Computed values

Compound & Case & Functional & Remark & Relative energy with respect to the ferroelectric Pca2_1 phase [meV per formula unit] \\
\hline
tetragonal (P42/nmc) ZrO2 with Y on 6.25% of the cation sites, Gd on 6.25% of the cation sites and compensating vacancies on 3.12% of the O sites & stress-free, one quasi-random Zr28Y2Gd2O62 cell & r²SCAN+rVV10 & this method missed its lab check; a more distorted form of the stress-free polar phase is lower & -56.2 \\